Calculated properties

Q: What does rev-vdW-DF2 give for Mo(C6H6)2 adsorbed on Mo(321) precovered with 1.2 C6H6 per nm² (1.67 nm² cell) (remark: an adsorbate's ring lies on the surface, and has nearly left its metal)?
A: The shortest bond between an Mo atom of the adsorbate and an Mo atom of the surface is 2.62 Å, the minimum bond length from adsorbed-species carbon to surface molybdenum is 2.18 Å, the length of the longest C-C bond within the adsorbed species is 1.50 Å and the d_max(Mo-C) within the adsorbate is 2.67 Å.